Calculated properties

monoclinic K5Hg2Te5 (No. 12) was studied in r2SCAN+rVV10, with independent particles, where its film's extinction coefficient k at 365 nm equals 0.72 and its film's refractive index n at 365 nm equals 2.39.

Within r2SCAN+U, triclinic TaV2O6 (No. 1) is found to have a volume of 11.4 Å³/atom.